DFT results

When Zn3Cd in Pm-3m is calculated with N12-SX, the theoretical VBM–CBM gap is 0.0 eV.
We ran HLE16 on CsGaSe2 in C2/c and found that its one-third of the trace of the high-frequency dielectric tensor is 3.361 and its long-wavelength refractive index n$_∞$ averaged over polarisation directions is 1.833.